Computed values

Formula	Symmetry	Case	Theory	Remark	¹⁷⁷Hf isotropic hyperfine parameter a_iso [MHz]	Dipolar ¹⁷⁷Hf hyperfine coupling constant T (A∥ = a_iso + 2T) [MHz]
hafnon (HfSiO4)	-	vacant silicon site (Va_Si), charge -2, spin 1, about C2 symmetry, nucleus: Hf with 8 O at 2.05 to 2.27 Å, 2.05 Å from the atom with the most spin, mean of 2 alike	DD-PBE0 on HSE06 geometries	this charge is never the stable one; the isotropic part lacks core polarization	-4.18	1.35
monoclinic HfO2	P2_1/c, #14	interstitial tantalum atom (Ta_i), charge 0, spin 1/2, about C1 symmetry, nucleus: Hf with 7 O at 2.04 to 2.26 Å, 3.78 Å from the atom with the most spin	DD-PBE0 on HSE06 geometries	hardly checked against measurements for such a metal; the orbital term is left out, and may be large; the isotropic part lacks core polarization	9.61	0.34